{"compound": "CdZn2Te3", "space_group": "P3m1", "system": "uniaxial [1-100] strain of -1%", "method": "DFT (PBE)", "average electron effective mass [m_0]": 0.07}
{"compound": "Sc2GaYN4", "space_group": "Imm2", "method": "DFT (PBEsol)", "remark": "doubtful: the gap is so narrow that the bands may be inverted", "average electron effective mass [m_0]": 0.22}
{"compound": "MgZn3Te4", "space_group": "P63mc", "system": "on the lattice of Zn3CdTe4", "method": "DFT (LDA)", "average electron effective mass [m_0]": 0.10}
{"compound": "Mo4SeTe7", "space_group": "P3m1", "system": "uniaxial [1-100] strain of +1%", "method": "rev-vdW-DF2", "average electron effective mass [m_0]": 0.81}
{"compound": "AsCl3", "space_group": "R-3", "system": "under 1 GPa", "method": "optB88-vdW", "average electron effective mass [m_0]": 1.16}
{"compound": "TiWO5", "space_group": "Pmc21", "system": "(001) biaxial strain, ε = +2%", "method": "DFT (r2SCAN)", "average electron effective mass [m_0]": 1.38}
{"compound": "tetragonal GeS2", "space_group": "I-42d", "method": "DFT (PBEsol)", "average electron effective mass [m_0]": 0.82}
{"compound": "AlB2N2P", "space_group": "P3m1", "method": "DFT (PBEsol)", "average electron effective mass [m_0]": 0.40}